Calculated properties

When Li2EuBe2Ge2 (R-3m) is calculated with r2SCAN+rVV10, the maximum local magnetic moment is 6.76 μB, the magnetization is 0.00 T, the absolute DOS spin polarization at E_F is 0.0 % and the energetic preference for ferromagnetism over the lowest-lying alternative ordering is -8 meV per magnetic atom.

When cubic HgPr (Pm-3m) is calculated with PBE (remark: 4f moments left out), the maximum local magnetic moment is 0.21 μB, the magnetization is 0.09 T, the absolute DOS spin polarization at E_F is 40 % and the energetic preference for ferromagnetism over the lowest-lying alternative ordering is 12 meV per magnetic atom.